Computed values

tetragonal Zn$_{4}$Si (I$\bar{4}$2m, #121) by DFT-PBEsol => ρ$_{0λ}$ along c 9.711 10⁻¹⁶ Ω m²
ZrAuRh (I4mm) by DFT-PBEsol => ρ$_{0λ}$ along c 20.13 10⁻¹⁶ Ω m²
CaIrAl3 (I4mm) by DFT-PBEsol => ρ$_{0λ}$ along c 12.31 10⁻¹⁶ Ω m²
tetragonal SrIn$_{4}$ (I4/mmm, #139), fixed KIn$_{4}$ cell by DFT-PBEsol => ρ$_{0λ}$ along c 33.38 10⁻¹⁶ Ω m²
tetragonal LaAu$_{2}$Ge$_{2}$ (I4/mmm, #139) by DFT (r2SCAN) => ρ$_{0λ}$ along c 14.78 10⁻¹⁶ Ω m²
rhombohedral Ta$_{2}$RuAl$_{3}$ (R$\bar{3}$m, #166), fixed Hf$_{2}$RuAl$_{3}$ cell by DFT-PBEsol => ρ$_{0λ}$ along c 17.85 10⁻¹⁶ Ω m²
Zr2Al (I4/mcm) by DFT-PBEsol => ρ$_{0λ}$ along c 9.233 10⁻¹⁶ Ω m²
hexagonal Zr$_{2}$Zn (P6$_{3}$/mmc, #194) by DFT (r2SCAN) => ρ$_{0λ}$ along c 11.34 10⁻¹⁶ Ω m²
tetragonal Sc$_{3}$Ru$_{2}$Si (P4/mmm, #123), fixed Sc$_{3}$Ru$_{2}$Ga cell by DFT-PBEsol => ρ$_{0λ}$ along c 27.23 10⁻¹⁶ Ω m²
trigonal CaAl$_{2}$SiSn (P3m1, #156), fixed SrAl$_{2}$SiSn cell by DFT-PBEsol => ρ$_{0λ}$ along c 123.9 10⁻¹⁶ Ω m²
hexagonal LuAuSi (P6$_{3}$/mmc, #194), fixed LaAuSi cell by DFT-PBEsol => ρ$_{0λ}$ along c 18.25 10⁻¹⁶ Ω m²
hexagonal HfPdIn (P6$_{3}$/mmc, #194) by DFT (r2SCAN) => ρ$_{0λ}$ along c 5.368 10⁻¹⁶ Ω m²